DFT results

compound; space group; system; theory; result
thortveitite-type In2Ge2O7; C2/m; Rh substituting for Ge, 1 in 8; DFT (r2SCAN); "lattice constant a 6.602 Å; lattice constant b 8.859 Å; lattice constant c 5.003 Å; change in volume per atom 0.604 %"
Ca2 La1 Rh1; Cmcm; Co_{Rh} defect, substitution level 1/6; DFT (r2SCAN); "lattice constant a 3.927 Å; lattice constant b 13.08 Å; lattice constant c 9.902 Å; mean distance from the doped site to its 2 nearest neighbours 2.422 Å; change in volume per atom -0.502 %"
In3 La3 Zn8; C2/m; Mg_{In} defect (8-fold site), substitution level 1/6; DFT (r2SCAN); "lattice constant a 14.42 Å; lattice constant b 9.609 Å; lattice constant c 4.511 Å; mean distance from the doped site to its 2 nearest neighbours 2.668 Å; change in volume per atom -0.399 %"
Ga1 Mn6 Sn5 Zr1; P-6m2; -; DFT (r2SCAN); "lattice constant a 5.551 Å; lattice constant c 8.972 Å"